According to the study of a defect (r²SCAN+rVV10, against HSE06's band edges), interstitial S in MgHgTe2 [R3m] has a defect formation energy at mid-gap under the most favorable growth conditions of 1.70 eV and an interstitial E_f at EF = Eg/2 (elemental chemical potential) of 0.27 eV.
At the r²SCAN+U level, LuZnFeO4 (lutetium zinc iron oxide) [R3m] shows a shear elastic modulus of 63 GPa and an elastic modulus (E) of 169 GPa.
According to r²SCAN+rVV10, the (001) surface of BaRhAs2 [Cmcm] has a vacuum work function of 3.4 eV.
At the r²SCAN level, Zr2PdSb3 [P-4m2] shows a ΔEf of -0.7 eV per atom.
At the r²SCAN level, K6PdPb2 [R-3m] shows a mean atomic volume of 41 Å^3/atom.
According to r²SCAN, Sr4Ti3Nb2O15 (strontium titanium niobium oxide) [R-3m] has a ΔEf of -3.3 eV per atom.
According to GGA-PBEsol, CoAuSn2 intermetallic [P-3m1] has a mean atomic volume of 19 Å^3/atom.
At the r²SCAN level, AcPtAl intermetallic [Pnma] shows a mean atomic volume of 24 Å^3/atom.